Computed values

1. hexagonal GaN, pair made of Ga-site Fe and a Ga vacancy defect, net spin 5 μB at charge -1 and 6 μB at charge -2: HISS (remark: may be a broken-symmetry spin state; the spin is unsure; this method missed its lab check) (2-/-) thermodynamic transition level above the valence band edge 2.18 eV, (2-/-) thermodynamic transition level below the conduction band edge 1.88 eV